Computed values

At the HSE06 ΔSCF on r2SCAN geometries level, a H_i center in zinc-blende ZnSe in F-43m (charge +1, atom: Se with 1 H at 1.48 Å and 3 Zn at 2.53 Å, 1.5 Å from the defect) (remark: such values missed their lab check, which had only other elements) shows a change in selenium 3d binding energy from its perfect-crystal value of 1.51 eV. According to r2SCAN+rVV10, the band of the torsion of OH bonded to Zn (one mode per cell) at the reacting site after the step O-H* + HfCl4 → O-HfCl3* + HCl on hydroxylated wurtzite ZnO(0001) (5.6 bridging OH/nm²) (in-plane cell area of 1.1 nm²) (remark: such values missed their lab check in r2SCAN+rVV10; the slab has an unscreened polarization field; the product may have lower forms; less sure, as it couples to atoms that were held) has a vibrational frequency in the harmonic approximation of 347 cm-1. According to DFT-HSE06, Ta on Hf's site near the interface of monoclinic HfO2(001) on amorphous SiO2 (1.0 Å into the monoclinic HfO2 from interface 2, at a site bonded to 7 O, Fermi level at the VBM of monoclinic HfO2, against bcc Ta and hcp Hf) (remark: one site in one model; a hybrid's energy for a metal is a doubtful reference; not checked against measurements) has an E^f (q = +1) of -1.45 eV, an E^f (q = 0) of 3.41 eV and an E^f (q = -1) of 9.09 eV. According to r2SCAN+rVV10, the band of the Hf-N stretch of NH bonded to Al and Hf (mixed with the Hf-N stretch of NH2 bonded to Hf; one mode per cell) at the reacting site before the step N-H* + N-Hf(NH2)3* → (N)2Hf(NH2)2* + NH3 (earlier: HfCl4 binds at N-H and loses Cl as HCl, then NH3 replaces the grafted group's Cl with NH2, releasing HCl (three times)) on AlN(10-10) fully covered with Al–NH2 and N–H groups (one adsorbate per top-layer Al or N) (in-plane cell area of 0.9 nm²) (remark: less sure, as it couples to atoms that were held) has a vibrational frequency in the harmonic approximation of 560 cm-1. According to r2SCAN+rVV10, the etch step (*O)SiCl3 + HCl(g) + H2O(g) → *OH + H2O(g) + SiCl4(g) (HCl breaking the last Si-O back bond, with H2O as the proton's relay; once the site has reacted with 2 HCl) on single-silanol-terminated (101) surface of α-cristobalite SiO2 with a hydroxyl density of 4.9 nm⁻² (simulation cell of 1.63 nm²) (remark: this method missed its lab check on barriers; a higher saddle may lie on the way; the saddle covers only a later part of the step; the saddle covers only part of the step) has an E_TS (relative to separated reactants) of 0.71 eV and an E(TS) − E(adsorbed products) of 1.30 eV. According to RPBE, CoAl in Pm-3m (in tension along [100], other stresses relaxed) has a σ_true at 15% tensile strain of 13.6 GPa, a σ_true at 17.5% tensile strain of 14.5 GPa, a σ_true at 20% tensile strain of 15.6 GPa, a σ_true at 22.5% tensile strain of 17.0 GPa and a σ_true at 25% tensile strain of 18.6 GPa. At the TASK level, interstitial O near the interface of SiO2 on Si(001) (0.4 Å into the Si from interface 1, bonded to 2 Si at charge +2, bonded to 2 Si at charge -2) (remark: one site in one model; shallow levels aren't counted; the defect moves or rebonds away from this site) shows a charge state of lowest formation energy over the whole Si band gap of 0.00 e. According to TASK, As substituting for Ga near the interface of Al2O3 with the cation-terminated In0.5Ga0.5As(001) surface (site 0.6 Å inside In0.5Ga0.5As from interface 1, where the upper (001) face of In0.5Ga0.5As, terminated by cations, meets Al2O3, with 2 As and 2 O nearest neighbours) (remark: one site in one model; not converged with the cell's size; the same calculation in HSE06 missed its lab check) has an effective electron correlation energy, U_eff, of the defect in charge state +1 of -0.72 eV, an effective electron correlation energy, U_eff, of the defect in charge state 0 of 2.15 eV and an effective electron correlation energy, U_eff, of the defect in charge state -1 of -0.15 eV. At the r2SCAN+rVV10 level, a T-phase (P42/nmc) HfO2 (101) film with 5 layers of metal ions and vacuum on both sides (orientation given for a 3.6 × 3.6 × 5.2 Å bulk cell, top and bottom each with 4 × (O exchanged for 2 F) per 45 Å²) (remark: not checked against measurements; it may have no barrier to the lower form; only metastable; the k-mesh can miss a band edge) shows an electron affinity E_vac − E_C (bulk E_C, avg. of both faces) of 3.10 eV. According to r2SCAN+rVV10, a surface Cu atom (bonded to 9 Cu, and to Cl of the adsorbate; level with the adsorbate-free surface's top heavy atom; one of 3 alike) beside reacted WO2Cl2 (split into ClO2W (on Cu) and Cl (on Cu)) on bare Cu(111) slab (surface concentration Γ = 1.14 nm⁻²) (remark: other products may be lower) has a lower end of the Cu–Cu bond-length range of 2.47 Å, a longest Cu–Cu bond of 2.60 Å and a distance from surface Cu to the bonded Cl atom of the adsorbate of 2.33 Å. According to LAK on r2SCAN geometries, the F-43m AlAs host with zinc incorporated at 1.56% of the aluminum lattice positions (3.4×10²⁰ cm⁻³) (periodic neutral impurities, r2SCAN lattice of the undoped host, spin-orbit coupling neglected) (remark: not checked against measurements) has a Fermi energy below the valence band edge for jellium doping of the pure host to the same hole density of 0.092 eV. At the DFT-r2SCAN level, vacancy-mediated migration of rhodium in IrO2 in P42/mnm (replacing iridium, with an iridium-site vacancy as its partner) (remark: this method missed its lab check) shows a Q at fixed vacancy concentration of 4.58 eV. At the DD-r2SCAN level, As on Si's site next to interstitial Cl in diamond cubic Si in Fd-3m (net spin 1 μB at charge +1 and 0 μB at charge 0, in a metastable form at charge +1) (remark: it has rearranged away from the named sites; one charge is never the lowest (negative U); such values missed their lab check) shows a reorganization energy in charge state +1, from the optimized geometry of charge state 0 of 0.27 eV, a S (q = +1, from the q = 0 geometry) of 17, an energy of the effective phonon mode at charge +1, 1D configuration coordinate for the +1/0 transition of 16 meV, a reorganization energy in charge state 0, from the optimized geometry of charge state +1 of 0.31 eV, a S (q = 0, from the q = +1 geometry) of 18 and an energy of the effective phonon mode at charge 0, 1D configuration coordinate for the +1/0 transition of 17 meV. According to DFT-HSE06, vanadium on the zirconium site in monoclinic ZrO2 (charge +2, spin 1/2, about C1 symmetry, nucleus: O with 1 V at 1.85 Å and 3 Zr at 2.32 to 2.89 Å, 2.42 Å from the atom with the most spin) (remark: a lower, rearranged state exists) has a N_p↑ − N_p↓ in the atom's PAW sphere of 0.103 electrons. At the DFT (LDA) level, anion-doped polar o-HfO2 with 3.12% of the anion sites occupied by N and 1.56% of the O sites vacant as charge compensation ((001)-oriented layer strained 0% along both in-plane axes, Hf32O61N2 cell) (remark: not checked against measurements) shows an a-axis length of 5.178 Å, a b-axis lattice constant of 4.980 Å and a c-axis lattice constant of 5.016 Å. At the B2GP-PLYP-D3(BJ)//ωB97X-D3(BJ) level, gaseous AsMe2(NEtMe) (name: (ethylmethylamino)dimethylarsine) (remark: not checked against measurements) shows a vertical ionisation energy (VIE) of 7.89 eV and an AIE of 7.19 eV. According to r2SCAN with HSE06 band edges, an Ar_i center in zinc-blende CdS (remark: a lower state may be missing) has an only thermodynamically stable charge state of 0.00 e. At the rev-vdW-DF2 level, a single Ir-for-Si substitution in the terminating Ni/Si plane of NiSi(010) (unit cell with b < a < c) (remark: this method missed its lab check on pure metals; a host atom moved far off its site) shows an Ir-for-Si substitution energy vs. solid iridium and silicon of 1.49 eV and an impurity segregation energy, E(this site) − E(same site type 5.0 Å deep) of -0.88 eV. At the ωB97M-V/SMD//B3LYP-D4 level, the third transition state in the aqueous cleavage of the Si-Si bond of SiH(OSiH3)(SiH3)-SiH3 (a cluster model of silicon's native oxide) by HF2⁻ with NH4⁺ (3 further explicit waters, etchant at 1 mol/L, its parts already together, associative path; at this point: Si-F forms and 3 H transfers) shows an IAO atomic charge at the Si centre of 1.27 e, a net atomic charge of the leaving Si from IAO population analysis of -0.11 e and a Wiberg index for the partially formed Si-F bond of 0.11. At the DFT-PBEsol level, the band of the umbrella of CH3 bonded to Si (2 modes per cell) at the reacting site after the step O-H* + O-SiMe2(NMe2)* → (O)2SiMe2* + HNMe2 (earlier: SiMe2(NMe2)2 binds at O-H and loses NMe2 as HNMe2) on hydroxylated α-Al2O3(0001) with a bridging OH density of 15.3 nm⁻² (in-plane cell area of 1.4 nm²) (remark: such values missed their lab check in r2SCAN+rVV10; the product may have lower forms) shows a harmonic freq. (intensity-weighted avg.) of 1200 cm-1. According to LAK on r2SCAN geometries, InP (F-43m) with Y on 6.25% of the In sites (1.2×10²¹ cm⁻³) (periodic array of neutral dopants, at the undoped r2SCAN+rVV10 lattice, no spin-orbit coupling) (remark: the same calculation in HSE06 missed its lab check) has a theoretical bandgap shift upon doping, measured between the host-like band edges of 0.242 eV. According to DFT-r2SCAN, the (O_i + Y_La) complex in hexagonal La2O3 (charge +2, on the O site with 4 La at 2.37 to 2.45 Å, atom: O with 1 O at 1.47 Å, 1 Y at 2.33 Å and 3 La at 2.48 to 3.21 Å, part of the defect) has a ground-state partial charge on oxygen from Bader analysis of -0.77 e. According to DFT-HSE06, a Sr_La center in rhombohedral LaAlO3 in R-3c (ground-state structure at each charge state q) (remark: rough, as the host's stress is far from linear; not checked against measurements) has a relaxation volume in charge state 0 of 0.6 Å3. According to TASK on r2SCAN geometries, F-43m GaP with [Ge_Ga] = 1.5×10²¹ cm⁻³ (6.25% of Ga sites) (periodic neutral impurities, r2SCAN lattice of the undoped host, spin-orbit coupling neglected) (remark: not checked against measurements; its carriers are neither clearly free nor bound) has a conduction band energy at the L point with respect to the CBM in the pristine host of 0.239 eV and a conduction valley offset ΔE_Γ from the band edge (undoped host) of 0.808 eV.